DFT results

Task: estimate the r2SCAN meta-GGA result for tetragonal Zr4N5 (I4/m).
Answer: modulus of elasticity in shear 129 GPa and elastic modulus 322 GPa

Task: estimate the r2SCAN meta-GGA result for the (132) face of orthorhombic Fe6GaAl5 (Cmmm).
Answer: E_ad (intact N2, r2SCAN) -0.28 eV